Computed values

| Formula | Space group | System | Functional | Remark | Result |
|---|---|---|---|---|---|
| RhF4 (rhodium tetrafluoride) | P21/c | - | r2SCAN+rVV10 | - | E_exf per unit area 18.0 meV Å⁻²; E_exf per atom 45 meV atom⁻¹; monolayer ionization energy 8.78 eV; monolayer electron affinity χ 8.60 eV |
| InNbO4 (indium niobate) | C2/m | antisite In on the Nb sublattice | r2SCAN with HSE06 band edges | further charges may be stable | unpaired electron count at charge 0 0.00; unpaired electron count at charge -1 1; unpaired electron count at charge -2 0.00 |
| NaLi3SiO4 | I41/a | Fe substitutional on Li, 16f site at (0.0, 0.39, 0.32) | HSE06 | - | (+1/+2) thermodynamic transition level above the valence band edge 1.72 eV; (+1/+2) thermodynamic transition level below the conduction band edge 4.75 eV; (0/+1) thermodynamic transition level above the valence band edge 5.09 eV; donor ionization energy (0/+1) 1.39 eV; acceptor ionization energy (-1/0) 6.38 eV; (-1/0) thermodynamic transition level below the conduction band edge 0.09 eV |
| β-Ge3N4 | P63/m | P on N's site, site 6h at 0.33 0.3 0.25 | HSE06 | - | (0/+1) thermodynamic transition level above the valence band edge 0.95 eV; donor ionization energy (0/+1) 2.76 eV |